Simulation summary

| Compound | Symmetry | System | Theory | Result |
|---|---|---|---|---|
| Mg-Ir-Al compound Mg2IrAl | F-43m, cubic | (331) face | r2SCAN | surface energy 1.1 J/m2 |
| Y-Mg-Os compound Y3Mg2Os | P4/mmm, tetragonal | - | r2SCAN | net magnetic moment 0.0 μB/atom |
| Sr2Fe2O5 | Ima2 | - | r2SCAN+U+rVV10, with HSE06's ε∞ | static dielectric constant 17 |
| Zr2TaC3 | C2/m | - | r2SCAN | bulk modulus 266 GPa |